LAK + Boltzmann transport predicts that L12 Al3Zr(111) roughened by 0.5 monolayer of its own atoms on random lattice sites (mean of 2 realizations, slab cross-section 116 Å²) (remark: the same calculation in r2SCAN missed its lab check on pure metals; a wider cell would probably scatter more) has a diffuse scattering fraction 1 - p (0 for specular scattering) of 0.607 and a one surface's contribution to (ρ − ρ_0)d in a thick film of 10.67 μΩ cm nm.
PBEsol + Boltzmann transport predicts that face-centred cubic iridium (100) with 4.2 × 10¹⁸ oxygen atoms per m², deposited randomly and annealed (mean of 2 realizations, slab cross-section 118 Å²) (remark: the same calculation in r2SCAN missed its lab check) has a diffuse scattering fraction 1 - p (0 for specular scattering) of 0.684 and a one surface's contribution to (ρ − ρ_0)d in a thick film of 5.02 μΩ cm nm.